Hf2ZrCP (space group R3m)
functional: DFT-PBEsol
electronic density of states near the Fermi level (within about 0.2 eV): 0.774 states/eV per atom

ZnPbSeTe (space group R3m)
functional: DFT (LDA)
lowest zone-centre optic mode frequency (negative when imaginary): 22.21 cm⁻¹

VGaC2 (space group P3m1), ε_[0001] = +4.5%, uniaxial
functional: DFT-PBEsol
a-axis length: 3.341 angstrom
lattice parameter c: 9.764 angstrom
ρ_calc: 5.092 g/cm^3
mean nearest-neighbour distance: 1.926 angstrom
minimum first-shell distance around Ga: 1.978 angstrom
maximum distance from Ga to its first-shell neighbors: 2.061 angstrom

AlCd2AgS4 (space group Pmn21), +1% biaxial strain parallel to (001)
functional: MACE-MPA-0 (machine-learned potential)
energy difference ΔE with respect to the unstrained lattice: 1.337 meV atom⁻¹
average in-plane normal stress (+ tensile, − compressive): 0.881 GPa